Simulation summary

- Y4IrTe3 in #65, Cmmm site ordering: DFT-PBEsol average volume per atom 27.4 A^3/atom